Compound  Symmetry  Functional  Formation energy [eV/atom]
NaNi2O8V3  Cm, monoclinic  PBE+U  -2.04